r²SCAN+rVV10 predicts that TiWAu (P-3m1) has a calculated band-gap energy of 0.00 eV.